Simulation summary

Task: estimate the PBE0-D3(BJ)/SMD//B3LYP-D4 result for the oxidation by aqueous H2O2 of the Si–Si bond in silicon modeled as a SiF3–SiH3 cluster (3 further explicit waters, etchant at 1 mol/L, multistep oxidation) (remark: this method missed its lab check; in ωB97M-V/SMD it lies below a neighboring minimum, so is no barrier from that side).
Answer: Gibbs energy of the second transition state relative to the separated reactants (H transfer, 25 °C) 28.1 kJ/mol

Task: estimate the ωB97M-V/C-PCM//B3LYP-D4 result for rupture of the Si–O linkage of Si(OSiH3)2F-OSiH3 (a molecular model of SiO2) on attack by HF together with CH3COOH in water (3 further explicit waters, etchant at 1 mol/L, its parts already together, associative path) (remark: this method missed its lab check; in ωB97M-V/SMD it lies below a neighboring minimum, so is no barrier from that side).
Answer: Gibbs energy of the second transition state relative to the separated reactants (H transfer, 25 °C) 51.4 kJ/mol and Gibbs energy of the third transition state relative to the separated reactants (Si-O breaks, 25 °C) 50.3 kJ/mol

Q: What does DLPNO-CCSD(T)/CBS//B3LYP-D4 plus ωB97M-V/SMD solvation give for Si-O bond breaking by HF(aq) plus H3O⁺(aq) in SiO2 modeled as a Si(OH)2F-OSiH3 cluster (3 further explicit waters, etchant at 1 mol/L, its parts already together, associative path) (remark: this method missed its lab check; in ωB97M-V/SMD it lies below a neighboring minimum, so is no barrier from that side)?
A: The Gibbs energy of the second transition state relative to the separated reactants (H transfer, 25 °C) is 34.3 kJ/mol.

Q: What does LC-ωPBE-D3(BJ)/SMD//B3LYP-D4 give for Si–O bond cleavage in Si(OSiH3)3-OSiH3 (a cluster model of SiO2) by HF2⁻ in aqueous solution (3 further explicit waters, etchant at 1 mol/L, associative path) (remark: this method missed its lab check; the vibrations don't confirm a saddle)?
A: The Gibbs energy of the second transition state relative to the separated reactants (H transfer, 25 °C) is 48.8 kJ/mol.